formula & method & remark & result \\
\hline
Ru(CO)$_2$* fragmentation step giving Ru(CO)* + CO* on an Ru(0001) slab & harmonic transition-state theory on r2SCAN+rVV10//rev-vdW-DF2 & the same calculation in rev-vdW-DF2 missed its lab check on barriers & log10 of the forward rate constant in s⁻¹ (200 °C) 8.0; log10 of the forward rate constant in s⁻¹ (300 °C) 9.0; log10 of the forward rate constant in s⁻¹ (400 °C) 9.7; log10 of the backward rate constant in s⁻¹ (300 °C, per site at unit coverages) 10.1 \\
Mo(PF$_3$)$_6$* fragmentation step giving Mo(PF$_3$)$_5$* + PF$_3$* on an Mo(110) slab & harmonic transition-state theory on optB88-vdW//rev-vdW-DF2 & the same calculation in rev-vdW-DF2 missed its lab check on barriers; only an estimate, as no saddle converged; a reactant or product has no intact minimum; further bonds break past the saddle & log10 of the forward rate constant in s⁻¹ (200 °C) 2.6; log10 of the forward rate constant in s⁻¹ (300 °C) 4.3; log10 of the forward rate constant in s⁻¹ (400 °C) 5.5; log10 of the reaction probability per collision from the gas (300 °C) -8.8 \\